r2SCAN run on ZnScF5 in C2/c finished: hole effective mass perpendicular to the bc plane = 1.4 mₑ, b-axis hole effective mass = 4.0 mₑ, hole effective mass along c = 9.0 mₑ
r²SCAN with spin–orbit coupling run on C14H28N2O12Zn in P-1 finished: valence-band spin-splitting energy = 0.00 meV, valence-band spin-splitting coefficient α = 0.00 eV Å, spin splitting Δ_CB = 0.00 meV, spin-splitting coefficient α for conduction electrons = 0.00 eV Å
r²SCAN+U run on MgNb4VO12 in P1 finished: number of 4d electrons per niobium atom in filled states = 2.5, centre of gravity of the occupied Nb 4d states with respect to the top of the valence band = -6.03 eV, number of 3d electrons per vanadium atom in filled states = 3.4, centre of gravity of the occupied V 3d states with respect to the top of the valence band = -1.29 eV, number of 2p electrons per oxygen atom in filled states = 4.9, centre of gravity of the occupied O 2p states with respect to the top of the valence band = -4.80 eV
r2SCAN run on Y8P3NSe4 in R-3m finished: intraband plasma frequency = 3.43 eV, RMS Fermi velocity = 6.04 ×10⁵ m/s, ρλ = 26.6 ×10⁻¹⁶ Ω m², lowest plasma frequency ω_p = 2.67 eV, largest principal value of ω_p = 3.75 eV, ρλ product along the best axis = 22.5 ×10⁻¹⁶ Ω m²
r²SCAN+rVV10 run on Ba3MnUS6 in R-3c finished: mean atoms-in-molecules (AIM) charge on Ba = 1.48 e, mean atoms-in-molecules (AIM) charge on Mn = 1.23 e, mean atoms-in-molecules (AIM) charge on U = 2.06 e, mean atoms-in-molecules (AIM) charge on S = -1.29 e
r²SCAN+rVV10 run on Ba2MnAs2 in Ibam finished: electron DOS mass m_de = 0.53 mₑ, effective conduction band density of states (300 K) = 9.6e+18 per cm³, gap to the next-higher conduction band in the same spin channel = 0.12 eV, m_h = 1.0 mₑ, hole density-of-states effective mass = 1.6 mₑ, VB effective density of states at room temperature = 5.3e+19 per cm³
r²SCAN+rVV10 shifted to the HSE06 gap run on K4SnSiSe6 in P1 finished: absorption threshold for vertical transitions at α = 1 μm⁻¹ = 2.96 eV, theoretical absorption onset energy minus bandgap = 0.11 eV, absorption threshold for vertical transitions at α = 10 μm⁻¹ = 3.23 eV, direct absorption coefficient at 589 nm = 0.00 per μm, photovoltaic efficiency limit of a 0.5 μm film from direct optical transitions = 5.1 %
r2SCAN run on CaAuSn2 in Cmcm finished: unscreened free-carrier plasma energy ħω_p = 4.66 eV, minimum unscreened plasma energy over polarizations = 3.89 eV, energy of the lowest plasmon mode = 12.07 eV, total solar absorptance of an opaque surface = 40 %, fraction of daylight transmitted by a 10-nm-thick film = 22 %, spectral width of the hyperbolic regime = 0.00 eV